compound  symmetry  system  functional  result
chalcopyrite NaPN2  I-42d, #122  under biaxial strain of +1.5% in the (001) plane  PET-OMAD-S (machine-learned potential)  lattice thermal conductivity at 300 K, averaged over x, y and z 15.52 W/(m K); κL (⊥ c, 300 K) 17.63 W/(m K); lattice thermal conductivity κL along c at 300 K 11.29 W/(m K); mean phonon thermal conductivity κph at 300 K, excluding phonon-isotope scattering 15.53 W/(m K)
half-Heusler LiAlSi  -  -  DFT-LDA  enthalpy of formation -0.25 eV per atom